DFT results

W3GeSi5 (Imm2), +1.6% biaxial strain in the (001) plane, other dimensions held by PET-MAD-S 1.6 (machine-learned potential) => elastic strain energy 9.712 meV/atom, average in-plane stress (tensile positive) 6.854 GPa
gamma-Ge3N4 (Fd-3m), +2% biaxial strain in the (111) plane, other dimensions held by DFT-LDA => elastic strain energy 14.26 meV/atom, average in-plane stress (tensile positive) 12.01 GPa